Crystal  System  Functional  Remark  Result
otherwise H-saturated Si(001)(2×1) containing SB steps without rebonding  reaction SiH2Cl* + H* → SiH2* + HCl(g) (elimination from an adsorbed fragment; the group's Cl leaves with the other site's H) at two neighbouring atoms of a step's edge (Si-SiH2Cl and Si-H), 4.73 nm² supercell  transition-state theory on r²SCAN+rVV10  not checked against measurements; a lower path may exist; the products lie above the transition state  log10 of the rate coefficient for crossing the barrier, in s⁻¹, at 400 °C -8.7; log10 of the rate coefficient for crossing the barrier, in s⁻¹, at 600 °C -3.7; log10 of the rate coefficient for crossing the barrier, in s⁻¹, at 800 °C -0.6; log10 of the rate coefficient for crossing the barrier, in s⁻¹, at 1000 °C 1.5
Si0.5Ge0.5(100)-(2×1) surface, each dimer atom capped by one Cl  etch step (*Si)SiCl3 → *SiCl + SiCl2(g) (SiCl2 leaving; once the site has reacted with 2 HCl), 1.22 nm² supercell  transition-state theory on HSE06-D3(BJ)//r²SCAN+rVV10  r2SCAN+rVV10 missed its lab check on barriers; includes the strain of a crowded layer; one random arrangement of the alloy  log10 of the rate coefficient for barrier crossing in s⁻¹ at 25 °C -14.3; log10 of the rate coefficient for barrier crossing in s⁻¹ at 250 °C -2.5; log10 of the rate coefficient for barrier crossing in s⁻¹ at 600 °C 3.7
α-cristobalite SiO2(101) with 4.9 Q3 silanols (single Si-OH) per nm²  reaction O-SiPh(OMe)2* + H2O + H2O → O-SiPh(OH)(OMe)* + MeOH + H2O (co-reactant's ligand exchange; following O-H* + SiPh(OMe)3 → O-SiPh(OMe)2* + MeOH; the grafted Si is bonded to one O of the surface), 1.63 nm² supercell  transition-state theory on rev-vdW-DF2//r²SCAN+rVV10  r2SCAN+rVV10 missed its lab check on barriers; a higher saddle may lie on the way; the products lie above the transition state  log₁₀ of the first-order rate constant for reaction from the adsorbed state, in s⁻¹, at 100 °C -5.0; log₁₀ of the first-order rate constant for reaction from the adsorbed state, in s⁻¹, at 200 °C -1.5; log₁₀ of the first-order rate constant for reaction from the adsorbed state, in s⁻¹, at 300 °C 0.7; log₁₀ of the first-order rate constant for reaction from the adsorbed state, in s⁻¹, at 400 °C 2.3